Computed values

With r²SCAN, we obtain for Al on Hf's site next to interstitial F in monoclinic HfO2 (P21/c) (remark: Al_Hf–F_i can rearrange into a lower defect; F_i can rearrange into a lower defect) a binding energy (positive if they attract) (Al_Hf(-1) + F_i(-1) → Al_Hf–F_i(-2)) of 0.09 eV.